Within rev-vdW-DF2, SiICH3 on Si-terminated C54-TiSi2(111) is found to have a shortest Si-Ti distance (adsorbate Si, surface Ti) of 2.52 angstrom, a shortest bond from adsorbate Si to surface Si of 2.53 angstrom, a carbon–hydrogen bond length in the adsorbate of 1.10 angstrom, a carbon–silicon bond length in the adsorbate of 1.89 angstrom and a silicon–iodine bond length in the adsorbate of 2.56 angstrom.